Calculated properties

- AsCaNi2Sn [I4mm]: r²SCAN total magnetic moment per atom 0.00 μB per atom
- SrZrO3 (SZO) [Pnma]: SCAN total magnetic moment per atom 0.00 μB per atom
- Cr3Ir7 [C2/m]: r²SCAN total magnetic moment per atom 0.00 μB per atom
- BeCo [Pm-3m]: revTPSS total magnetic moment per atom 0.17 μB per atom
- Cu2Au5 [I4/mmm]: r²SCAN total magnetic moment per atom 0.00 μB per atom
- SrMgF4 (strontium magnesium fluoride) [C2/c]: r²SCAN total magnetic moment per atom 0.00 μB per atom
- B4O11Sc2Sr2 [P-1]: r²SCAN total magnetic moment per atom 0.00 μB per atom
- SiAs (silicon arsenide) [R3m]: r²SCAN total magnetic moment per atom 0.00 μB per atom
- Co5FeGa4 [P4/mmm]: r²SCAN total magnetic moment per atom 0.50 μB per atom
- FeO12Rh3Sr6 [R32]: r2SCAN+U (remark: the magnetic order is undecided) total magnetic moment per atom 0.23 μB per atom
- Fe7Al3 [R-3m]: r²SCAN total magnetic moment per atom 1.71 μB per atom
- CaF6Sr2 [I4/mmm]: r²SCAN total magnetic moment per atom 0.00 μB per atom